{"compound": "a-SiO2 with an OH site density of 4.1 sites/nm²", "system": "reaction [C5H9O2]* + Ru(EtCp)2 → EtCp* + [C5H9O2]Ru(EtCp) (Ru(EtCp)2 = bis(ethylcyclopentadienyl)ruthenium) at a full inhibitor layer of pivalic acid (bound by tBuCOOH + OH* → C5H9O2* + H2O; 2.8 per nm²), less one molecule per cell,, 1.45 nm² supercell, gas pressure 10 Pa", "method": "transition-state theory on r2SCAN+rVV10", "remark": "not checked against measurements; from a constrained structure, not a true saddle; one patch of a glass that a learned potential made; the slab has a lower form; with estimated vibrations", "log10 of the pre-exponential factor for the reaction from the adsorbed state in s⁻¹ at 250 °C": 11.1, "common logarithm of the forward reaction rate coefficient (per second, from the adsorbed state) at 250 °C": -38.9}
{"compound": "pristine Cu(111)", "system": "reaction TaCl5 → TaCl4* + Cl* at a full inhibitor layer of butanethiol (bound by BuSH → C4H9S* + ½ H2; 6.1 per nm²), less one molecule per cell,, 1.48 nm² supercell, gas pressure 10 Pa", "method": "transition-state theory on r2SCAN+rVV10", "remark": "not checked against measurements; with estimated vibrations", "log10 of the pre-exponential factor for the reaction from the adsorbed state in s⁻¹ at 400 °C": 12.8, "common logarithm of the forward reaction rate coefficient (per second, from the adsorbed state) at 400 °C": 5.9}
{"compound": "clean TiN (100) facet", "system": "reaction ZrCl4 → ZrCl3* + Cl* at a full inhibitor layer of butanethiol (bound by BuSH → C4H9S* + ½ H2; 5.6 per nm²), 1.78 nm² supercell, gas pressure 10 Pa", "method": "transition-state theory on r2SCAN+rVV10", "remark": "not checked against measurements; from a constrained structure, not a true saddle; other bonds change too; the inhibitors move aside, over an unknown barrier; the reference layer relaxed to a lower form; the top may be a constrained point on the way into the layer; with estimated vibrations", "log10 of the pre-exponential factor for the reaction from the adsorbed state in s⁻¹ at 250 °C": 12.5, "common logarithm of the forward reaction rate coefficient (per second, from the adsorbed state) at 250 °C": -15.7}
{"compound": "pristine Ru(0001)", "system": "reaction HfCp(NMe2)3 → Hf(C5H5)(NMe2)2* + NMe2* (HfCp(NMe2)3 = (cyclopentadienyl)tris(dimethylamido)hafnium) at a full inhibitor layer of 1,2,4-triazole (bound by triazole → C2H3N3*; 3.8 per nm²), 1.57 nm² supercell, gas pressure 10 Pa", "method": "transition-state theory on r2SCAN+rVV10", "remark": "not checked against measurements; a structure isn't fully relaxed; from a constrained structure, not a true saddle; the inhibitors move aside, over an unknown barrier; with estimated vibrations", "log10 of the pre-exponential factor for the reaction from the adsorbed state in s⁻¹ at 250 °C": 8.4, "common logarithm of the forward reaction rate coefficient (per second, from the adsorbed state) at 250 °C": -16.7}
{"compound": "bare W(110)", "system": "reaction MoF6 → MoF6* (between the inhibitors) at a full inhibitor layer of pyridine (bound by pyridine → C5H4N* + ½ H2; 4.7 per nm²), less one molecule per cell,, 1.48 nm² cell, gas at 10 Pa", "method": "transition-state theory on r2SCAN+rVV10", "remark": "not checked against measurements; from a constrained structure, not a true saddle; the adsorbed precursor is ionized, so this holds only at about one per cell; the inhibitors move aside, over an unknown barrier; the top may be a constrained point on the way into the layer; with estimated vibrations", "log10 of the pre-exponential factor for the reaction from the adsorbed state in s⁻¹ at 400 °C": 12.2, "common logarithm of the forward reaction rate coefficient (per second, from the adsorbed state) at 400 °C": 11.8}
{"compound": "amorphous Al2O3 with 7.2 OH per nm²", "system": "reaction O-H* + MoO2Cl2 → O-MoO2Cl* + HCl at a full inhibitor layer of hexanethiol (bound by HexSH + OH* → C6H13S* + H2O; 4.5 per nm²), 1.11 nm² cell, gas at 10 Pa", "method": "transition-state theory on r2SCAN+rVV10", "remark": "not checked against measurements; one patch of a glass that a learned potential made; the slab has a lower form; with estimated vibrations", "log10 of the pre-exponential factor for the reaction from the adsorbed state in s⁻¹ at 400 °C": 13.2, "common logarithm of the forward reaction rate coefficient (per second, from the adsorbed state) at 400 °C": 1.7}
{"compound": "amorphous Si3N4 with 4.3 F and 4.3 NH per nm²", "system": "reaction Ru(tmm)(CO)3 → RuC7H6O3* (in which the surface's Si-N bond parts; Ru(tmm)(CO)3 = tricarbonyl(trimethylenemethane)ruthenium), 1.16 nm² cell, gas at 10 Pa", "method": "transition-state theory on r2SCAN+rVV10", "remark": "this method missed its lab check on sticking probabilities; its edge-sharing tetrahedra may be unusually reactive; one patch of a glass that a learned potential made; the slab has a lower form; with estimated vibrations", "log10 of the pre-exponential factor for the reaction from the adsorbed state in s⁻¹ at 250 °C": 12.4, "common logarithm of the forward reaction rate coefficient (per second, from the adsorbed state) at 250 °C": -6.4}
{"compound": "pristine Mo(110)", "system": "reaction [C6H17N2Si]* + MoO2(acac)2 → acac* + [C6H17N2Si]MoO2(acac)* (MoO2(acac)2 = bis(acetylacetonato)dioxomolybdenum) at a full inhibitor layer of bis(dimethylamino)dimethylsilane (bound by SiMe2(NMe2)2 → SiC6H17N2* + ½ H2; 2.0 per nm²), 1.54 nm² supercell, gas pressure 10 Pa", "method": "transition-state theory on r2SCAN+rVV10", "remark": "not checked against measurements; from a constrained structure, not a true saddle; the adsorbed precursor is ionized, so this holds only at about one per cell; with estimated vibrations", "log10 of the pre-exponential factor for the reaction from the adsorbed state in s⁻¹ at 250 °C": 9.4, "common logarithm of the forward reaction rate coefficient (per second, from the adsorbed state) at 250 °C": -24.3}